{"formula": "AgTe2", "sg": "Pa-3, cubic", "xc": "Boltzmann equation in r²SCAN", "remark": "without scattering by electrons; metallic, and in good metals electrons carry most of the heat; the lattice part leaves out scattering by electrons, so may be too high", "max/min LTC anisotropy at 300 K (DFT-r2SCAN + BTE)": 1.00, "lattice thermal conductivity along the least conductive direction at 300 K (BTE, r2SCAN) [W/(m K)]": 0.72, "κl,avg at T = 300 K (r²SCAN) [W/(m K)]": 0.718}
{"formula": "Bi2Se2Te", "sg": "R3m, rhombohedral", "case": "(11-20) face", "xc": "r²SCAN+rVV10", "specific surface energy [J/m^2]": 0.57}
{"formula": "NiAs-type MgSe", "case": "temperature: 300", "xc": "HSE", "maximum directional lattice thermal conductivity κ_lat at T = 300 K (BTE with HSE06 force constants) [W/(m K)]": 5.85, "direction-averaged LTC in the isotopically pure limit at 300 K (phonon BTE at the HSE06 level) [W/(m K)]": 4.81, "HSE06-BTE ratio of four-phonon to total scattering for heat-conducting modes at T = 300 K [%]": 8.8, "phonon MFP at 50% of cumulative κL at 300 K from the HSE06 Boltzmann transport equation [nm]": 11.0, "κL along a at 300 K (HSE06, BTE) [W/(m K)]": 4.08, "HSE06 phonon thermal conductivity in the b direction at 300 K from Boltzmann transport theory [W/(m K)]": 4.08}
{"formula": "Be4NbTc", "sg": "P6_3mc, hexagonal", "xc": "r²SCAN", "bulk modulus B [GPa]": 196}
{"formula": "Sm2MgPtO6", "sg": "P21/c", "xc": "HSE", "remark": "4f levels left out", "calculated Eg^dir [eV]": 3.90, "calculated energy gap including spin-orbit interaction [eV]": 3.80}
{"formula": "TiNbSbO6", "sg": "Cc", "xc": "r²SCAN", "V/N [Å3/atom]": 12.4}
{"formula": "Sc3SiTe2", "sg": "C2/m, monoclinic", "xc": "r²SCAN", "shear modulus [GPa]": 45, "E-modulus [GPa]": 111}
{"formula": "GeO8Ti3", "sg": "C222, orthorhombic", "case": "(101) face", "xc": "r²SCAN", "specific surface energy [J/m^2]": 0.79}
{"formula": "CdInLi3", "sg": "R3m, rhombohedral", "xc": "GGA-PBEsol", "V/N [Å3/atom]": 18.1}
{"formula": "N6Nb2Pr3", "sg": "I4/mmm, tetragonal", "xc": "r²SCAN", "shear modulus [GPa]": 84.2, "E-modulus [GPa]": 217}
{"formula": "tetragonal F4LiY", "xc": "r²SCAN", "r2SCAN Boltzmann-transport lattice thermal conductivity κl along the best-conducting direction at 300 K [W/(m K)]": 6.79}
{"formula": "K2Te2Zn", "sg": "Ibam, orthorhombic", "case": "(010) face", "xc": "r²SCAN+rVV10", "specific surface energy [J/m^2]": 0.22}
{"formula": "NbMo2O6", "sg": "P42/mnm", "xc": "HSE", "calculated energy band gap [eV]": 0.67}
{"formula": "Cu2Te", "sg": "P-3m1, trigonal", "xc": "HSE", "net magnetization [μB/atom]": 0.00}
{"formula": "CdSiN2", "sg": "Pna21", "xc": "r²SCAN+rVV10", "shear modulus [GPa]": 96, "E-modulus [GPa]": 248}
{"formula": "CaO4Sc2", "sg": "Pnma, orthorhombic", "xc": "G0W0 from r²SCAN, before the exciton", "calculated fundamental gap from G0W0 without electron–hole interaction [eV]": 6.08}
{"formula": "Ga2GeS", "sg": "I-42d, tetragonal", "case": "(102) face", "xc": "r²SCAN", "specific surface energy [J/m^2]": 0.72}
{"formula": "BiInTe", "sg": "Pnma", "case": "(001) surface", "xc": "r²SCAN", "specific surface energy [J/m^2]": 0.27}
{"formula": "CuGaSe4Sn", "sg": "I-4, tetragonal", "observed": "CuGaSe4Sn (tetragonal): density = 5.42 g/cm³ (calculated from X-ray cell)", "xc": "HSE", "calculated Eg^dir [eV]": 1.56, "density [g/cm3]": 5.30, "decomposition energy ΔEd (compound minus competing phases) [meV per atom]": 6}
{"formula": "GeLuNaO4", "sg": "Pnma, orthorhombic", "xc": "r²SCAN0, of the electrons alone, at long wavelengths", "birefringence Δn": 0.032, "optical refractive index": 1.695}
{"formula": "Mg3Ag", "sg": "P63/mmc", "xc": "r²SCAN", "formation energy from the elements [eV atom⁻¹]": -0.11}
{"formula": "KO5Sr2Ta", "sg": "Immm, orthorhombic", "xc": "r²SCAN with independent particles and HSE06's gap", "V-number": 33.6}
{"formula": "AgCd2GaS4", "sg": "Pmn21", "xc": "r²SCAN+rVV10", "r2SCAN phonon thermal conductivity in the a direction at 300 K from Boltzmann transport theory [W/(m K)]": 1.80, "BTE-calculated b-direction phonon thermal conductivity κph at 300 K in r2SCAN [W/(m K)]": 1.62, "κL along c at 300 K (r2SCAN-BTE) [W/(m K)]": 1.89, "phonon mean free path at 50% cumulative lattice thermal conductivity at 300 K (BTE, r2SCAN) [nm]": 64.9, "mean κ_lat at 300 K with no phonon–isotope scattering (r2SCAN phonon BTE) [W/(m K)]": 1.78, "4-phonon to total scattering rate ratio τ_4ph⁻¹/τ_tot⁻¹ for heat-carrying modes at 300 K (r2SCAN with dispersion correction) [%]": 26.8}
{"formula": "SrHf3N4", "sg": "P63/mmc", "xc": "r²SCAN", "bulk modulus B [GPa]": 213}
{"formula": "HISSr", "sg": "P6_3mc, hexagonal", "case": "(10-11) face", "xc": "r²SCAN+rVV10", "specific surface energy [J/m^2]": 0.39}
{"formula": "ordered AgIn0.5Ga0.5Se2", "sg": "I-4, tetragonal", "xc": "derived from AMSET without the carriers' screening of phonons (r²SCAN's bands fitted to HSE06's, with spin-orbit coupling), and from the phonons' Boltzmann equation (r²SCAN)", "p-type zT_max at 900 K with κ_lat extrapolated from 300 K": 1.809}
{"formula": "AuInTe2", "sg": "I-42d, tetragonal", "xc": "Boltzmann equation in r²SCAN", "mean ratio of phonon line width to phonon frequency at 300 K (DFT-BTE, r2SCAN) [%]": 9.56}
{"formula": "B2Fe3", "sg": "Cmmm, orthorhombic", "xc": "GGA-PBEsol", "average transport spin polarization P (phonon scattering only) [%]": 58, "max. current spin polarization P_max over all directions (e–ph scattering only) [%]": 62, "unsigned mean current spin polarisation with phonon scattering alone [%]": 58, "minimum eigenvalue of the electron-phonon resistivity tensor ρe-ph at 300 K [micro-ohm cm]": 14.44}
{"formula": "scheelite-type AsHoO4", "xc": "r²SCAN+rVV10", "V/N [Å3/atom]": 11.3}
{"formula": "AuOSc3", "sg": "Imma, orthorhombic", "xc": "r²SCAN", "formation energy from the elements [eV atom⁻¹]": -1.79}
{"formula": "perovskite NaO3Sb", "case": "temperature: 300, mass of: Na, mass: 87.6", "xc": "Boltzmann equation in r²SCAN, with Na's mass set to 87.6", "r2SCAN Boltzmann-transport lattice thermal conductivity κ_lat at 300 K, averaged over x, y and z, with the mass of one element artificially changed [W/(m K)]": 6.93, "largest eigenvalue of κ_lat (r2SCAN, phonon BTE, T = 300 K, one element's mass altered) [W/(m K)]": 7.43, "smallest principal component of the lattice thermal conductivity tensor at 300 K from the Boltzmann transport equation with r²SCAN and a modified mass for one element [W/(m K)]": 6.55, "r2SCAN-BTE phonon thermal conductivity anisotropy factor (highest/lowest direction) at 300 K after changing the atomic mass of one element": 1.13, "isotopically pure average lattice thermal conductivity at 300 K (r2SCAN, BTE, one element's mass changed) [W/(m K)]": 6.95, "mean relative phonon linewidth at 300 K (BTE, r2SCAN, one element's mass changed) [%]": 2.09}
{"formula": "Si2Th", "sg": "P6/mmm, hexagonal", "xc": "the Boltzmann equation for a metal (r²SCAN, scaled by Ziman's formula, with PBEsol's spin-orbit correction)", "Ziman resistivity ρe-ph at T = 77 K (r²SCAN plus SOC correction, if any) [micro-ohm cm]": 2.18}